| crystal | space group | case | method | remark | result |
|---|---|---|---|---|---|
| Cd₂La₃In | P4/mmm | - | PBEsol | - | formation energy from the elements -0.4 eV/atom |
| ZrWV2 | Fm-3m | - | PBEsol | - | min. optical phonon freq. at Γ (imag. as negative) 163.0 cm^-1; electron-phonon coupling strength λ 1.427; conduction-electron mean free path at 300 K 1.530 nm |
| CdZn4S2Se3 | R3m | - | PBEsol | - | volume 22 Å³/atom |
| Mg₂HgZnS₄ | P3m1 | - | PBEsol+D3(BJ) | - | formation energy from the elements -1.0 eV/atom |
| RhCuAl₂ | Fm-3m | - | vdW-DF3-opt2 | - | density of states within about 0.2 eV of the Fermi energy 0.351 states/eV per atom; mean magnitude of the group velocity on the Fermi surface 8.540 10⁵ m/s |
| TiRuIrSn | I-4m2 | - | PET-OMAD-S (machine-learned potential) | without LO-TO splitting | highest Γ-point phonon frequency 237 cm^-1 |
| CaO2 | C2/c | +1% uniaxial strain along [010] | PBEsol | without LO-TO splitting | highest Γ-point phonon frequency 887 cm^-1 |
| CsRbNaAlH₆ | F-43m | -1% biaxial strain in the (001) plane | r²SCAN | - | volume 15 Å³/atom |
| Cu₂CrGaO₄ | C2/m | - | PET-OMat-S (machine-learned potential) | - | bulk elastic modulus 146 GPa |
| CdAlGaSe₃Te | P1 | +3% biaxial strain in the (100) plane | PBEsol | without LO-TO splitting | highest Γ-point phonon frequency 348 cm^-1 |
| Hf₂ZrN | Immm | - | rVV10 | doubtful: it includes the strain energy of another functional's geometry | formation energy from the elements -0.9 eV/atom |
| BaMgAg2Te2F2 | P4mm | - | PBEsol | - | volume 21 Å³/atom |